crystal  symmetry  system  theory  remark  result
amorphous multicomponent oxide with In, Ga and Zn cations in a mole ratio of 3:2:1  -  O atom (bonded to 1 In and 2 Ga; 3.23 Å from the defect) at an O vacancy with one H 2.8 Å away (charge -1; as H on metal; the missing O was bonded to 4 In; the metals nearest to the vacant site are In at 1.7 Å, In at 2.0 Å, In at 2.2 Å, In at 2.4 Å and Ga at 3.4 Å)  LAK on r²SCAN geometries  such values missed their lab check; a learned potential made the glass; it may ionize in a larger cell; metals trap two of the electrons, and in HSE06 such forms are almost never as stable as charge +1  ¹⁷O quadrupolar coupling constant C_Q 3.87 MHz
Ga7AlAs8  F-43m  Ca on Al's site, an ordered alloy, with the pure elements as reservoirs  r²SCAN with HSE06 band edges  not checked against measurements  formation energy (E<sub>F</sub> = E<sub>g</sub>/2) 0.74 eV; q minimizing the formation energy E<sub>f</sub>(q) at E<sub>F</sub> = E<sub>g</sub>/2 above the VBM -1 e
amorphous multicomponent oxide with In, Ga and Zn cations in a mole ratio of 3:1:1  -  Ga atom (with a share of the trapped electrons; neighbours O at 1.91, 1.91 and 2.01 Å; nearest metal In at 2.86 Å; 1.44 Å from the defect) at an O vacancy with one H 2.9 Å away (charge -1; as H on metal; the missing O was bonded to 2 In, 1 Ga and 1 Zn; the metals nearest to the vacant site are Ga at 1.4 Å, In at 2.0 Å, In at 2.2 Å, Zn at 2.4 Å and Ga at 3.2 Å)  HSE06 on r²SCAN geometries  such values missed their lab check; a learned potential made the glass; the structure isn't a minimum in HSE06; it may ionize in a larger cell; metals trap two of the electrons, and in HSE06 such forms are almost never as stable as charge +1  quadrupole interaction constant C_Q of the ⁷¹Ga nucleus -25.5 MHz; electric-field-gradient (EFG) asymmetry η 0.68
sulfur-doped GaAlAs<sub>2</sub> (P-4m2) with [S_As] = 1.4×10²¹ cm⁻³ (6.25% of that sublattice)  -  ordered alloy phase, periodic dopants in the neutral charge state, undoped r2SCAN lattice vectors, spin-orbit effects omitted  r2SCAN meta-GGA  the same calculation in HSE06 missed its lab check  Burstein–Moss shift of the undoped host at the same electron concentration in the rigid-band approximation 0.504 eV; m*<sub>opt</sub> (undoped host, rigid bands, same electron concentration) 0.366 mₑ; unscreened plasma frequency ħω_p (rigid-band model of the undoped host, same electron density) 2.27 eV